A N-on-O substitution complexed with a Mg-on-Hf substitution in monoclinic hafnia (#14) (charge +2, spin 1/2, on the O site with 3 Hf at a mean 2.08 Å, about C1 symmetry, nucleus: Hf with 7 O at 2.07 to 2.26 Å, 3.31 Å from the atom with the most spin) was studied in HSE (remark: the isotropic part lacks core polarization), where its isotropic ¹⁷⁷Hf hyperfine coupling a equals 21.4 MHz and its axial ¹⁷⁷Hf hyperfine coupling b (A∥ = a + 2b) equals 2.45 MHz.